First-principles data

* LiZnTiVN4 (Pc): r²SCAN rigidity modulus 62 GPa, tensile modulus 162 GPa
* inverse spinel Mg2SnO4 (Imma): r²SCAN rigidity modulus 75 GPa, tensile modulus 192 GPa
* orthorhombic Mn2CoIr6Ga2Ge (Immm): r²SCAN rigidity modulus 100 GPa, tensile modulus 263 GPa
* tetragonal InAl4As5 (I-4m2): r2SCAN+rVV10 rigidity modulus 41 GPa, tensile modulus 103 GPa
* tetragonal NiNbSbO6 (P42nm): r2SCAN+U rigidity modulus 91 GPa, tensile modulus 236 GPa
* orthorhombic Ca2AgO3 (Aem2): r²SCAN rigidity modulus 55 GPa, tensile modulus 140 GPa
* tetragonal Au2HgZn2 (I4/mmm): r2SCAN+rVV10 rigidity modulus 12 GPa, tensile modulus 36 GPa
* tetragonal Si2CTe (P-421m): r²SCAN rigidity modulus 32 GPa, tensile modulus 74 GPa
* ScBe2B (Cmcm): r²SCAN rigidity modulus 116 GPa, tensile modulus 269 GPa
* monoclinic Bi2CoMnO6 (C2/c): r2SCAN+U rigidity modulus 64 GPa, tensile modulus 165 GPa
* monoclinic Zr2CoNiGeSb (P21/m): r²SCAN rigidity modulus 69 GPa, tensile modulus 179 GPa
* tetragonal K4HgNiO4 (I41/amd): r2SCAN+U rigidity modulus 16 GPa, tensile modulus 42 GPa
* GaBO3 (P21): r²SCAN rigidity modulus 72 GPa, tensile modulus 171 GPa
* TcMn3B4 (Cmc21): r²SCAN rigidity modulus 175 GPa, tensile modulus 423 GPa
* monoclinic PtGe2P2 (P21/c): r²SCAN rigidity modulus 76 GPa, tensile modulus 190 GPa
* orthorhombic Al3SiCN3 (Pmn21): r²SCAN rigidity modulus 141 GPa, tensile modulus 346 GPa
* V4MoC4 (I4/m): r²SCAN rigidity modulus 173 GPa, tensile modulus 425 GPa
* monoclinic SrCa6Pd3O12 (P2/c): r²SCAN rigidity modulus 56 GPa, tensile modulus 146 GPa
* orthorhombic NdAsSe (Pnma): r2SCAN+rVV10 rigidity modulus 49 GPa, tensile modulus 122 GPa
* cubic LaRhSi (P213): r²SCAN rigidity modulus 19 GPa, tensile modulus 55 GPa
* Hf4Be2GeSiTe2 (Imm2): r2SCAN+rVV10 rigidity modulus 48 GPa, tensile modulus 115 GPa
* PbSn2GeTe4 (Pm): r2SCAN+rVV10 rigidity modulus 16 GPa, tensile modulus 39 GPa
* tetragonal Li4MgHf15N20 (P4/m): r²SCAN rigidity modulus 191 GPa, tensile modulus 458 GPa
* hexagonal LaNiAsO6 (P6322): r²SCAN rigidity modulus 62.7 GPa, tensile modulus 167 GPa